Computed values

## C15H15F2N3O4S (space group P-1, no. 2)
r2SCAN+rVV10 results
calculated band gap: 2.16 eV

## K3VTe2Se2 (space group Fmm2, no. 42)
HSE06 results
calculated band gap: 1.51 eV

## Ag2MnSnBr6 (space group R-3, no. 148)
HSE06 results
calculated band gap: 3.44 eV

## Tl2LaAcSe4 (space group P2/m, no. 10)
HSE06 results
calculated band gap: 2.18 eV

## Pt(NH3)4Cl2 (space group I4/mmm, no. 139)
HSE06 results
calculated band gap: 4.26 eV

## RbC10 (space group Im-3, no. 204)
HSE06 results
calculated band gap: 0.81 eV

## BaZn2Ga2 (space group I4/mmm, no. 139)
r2SCAN results
calculated band gap: 0.00 eV

## C7H2NBr3 (space group P21/m, no. 11)
HSE06 results
calculated band gap: 3.97 eV